| formula | system | functional | remark | shortest Ir-Ir bond length in the cluster [angstrom] | shortest distance to a surface O atom [angstrom] | net Bader charge of the cluster [e] | Hirshfeld-partitioned net spin moment on the supported cluster [μB] | adhesion energy of the cluster to the support, without cluster relaxation energy (positive = attractive) [eV] |
|---|---|---|---|---|---|---|---|---|
| Ir_5 on α-cristobalite SiO2(101) with 4.9 Cl/nm² | lowest heaped or upright form | r2SCAN+rVV10 | may include a change of the surface itself | 2.38 | 2.18 | 0.03 | 2.8 | 2.92 |